| crystal | symmetry | functional | result |
|---|---|---|---|
| Ni2NbTi2 | P4/mbm | r2SCAN meta-GGA | average interband contribution to Im(ε) in the 800–2500 nm range 55 |
| LaPdSn | P-62m | r2SCAN meta-GGA | mean Bader basin volume V_Bader of La 22.4 Å³; mean Bader basin volume V_Bader of Pd 23.8 Å³; mean Bader basin volume V_Bader of Sn 25.9 Å³ |
| PtCoSr2O6 | P2_1/c | r²SCAN+U | Co–O nearest-neighbor distance 1.90 Å; Pt–O nearest-neighbor distance 1.98 Å; Sr–O nearest-neighbor distance 2.52 Å |
| Al9Co2 | P2_1/c | r2SCAN meta-GGA | second-order elastic constant C46 3.9 GPa |
| TcTlNaF6 | P-31c | r2SCAN meta-GGA | net magnetization 0.0 μB/atom |
| Zn2Rh2Mo | Cmmm | r2SCAN meta-GGA | real permittivity ε′ at 633 nm -1.2; imaginary permittivity ε″ at 633 nm 39 |
| Au4ZrSc5 | P4/mmm | r2SCAN meta-GGA | bulk modulus 100 GPa |
| Zn3Pt7 | C2/m | r2SCAN meta-GGA | shear modulus of elasticity 71.0 GPa; Young's modulus (Y) 193 GPa; Poisson's ratio (μ) 0.36; density ρ 17.6 g/cm³; bulk modulus under hydrostatic loading 225 GPa; universal anisotropy index A^U 0.58 |
| manganese tris(metaphosphate) (MnP3O9) | Pccn | r²SCAN+U | avg. Bader charge (Mn) 2.02 e; avg. Bader charge (P) 3.90 e; avg. Bader charge (O) -1.52 e |
| FeVO4 | P-1 | r²SCAN+U+rVV10 | second-order elastic constant C45 -9.9 GPa; second-order elastic constant C46 3.6 GPa; second-order elastic constant C56 -4.8 GPa |
| Hf4CAs2N | P-3m1 | r2SCAN meta-GGA | bulk modulus 185 GPa |
| Tl2BaSnSe4 | I-42m | r²SCAN+rVV10 shifted to the HSE06 gap | computed absorption onset relative to the band gap 0.84 eV; direct absorption onset at α = 10 μm⁻¹ 2.44 eV; direct-transition absorption coefficient α(589 nm) 0.43 per μm; ideal solar conversion efficiency of a 0.5 micron thick PV cell without phonon-assisted absorption 11.5 % |